{"compound": "neutral Ge atom interacting with a neutral Y atom in vacuum", "system": "lowest-lying state found, classical elastic scattering, repulsive part of the interaction, vs. relative kinetic energy", "method": "scalar-relativistic r2SCAN", "remark": "not checked against measurements", "σm at 100 eV [Å²]": 4.41, "σm at 300 eV [Å²]": 2.68, "σm at 1000 eV [Å²]": 1.44, "σm at 3000 eV [Å²]": 0.766}